Simulation summary

Formula	Symmetry	Method	Result
Cr₃Ni₄Rh₄	#71	DFT-r2SCAN	DOS at EF 1.02 per eV per atom
Zr3Fe8Ir	R3m	r2SCAN + SOC	MAE density 4.02 MJ/m³; E_MAE 0.54 meV per magnetic atom; anisotropy field Ba 8.3 T; κ (magnetic hardness) 1.85; theoretical maximum energy product 293 kJ/m³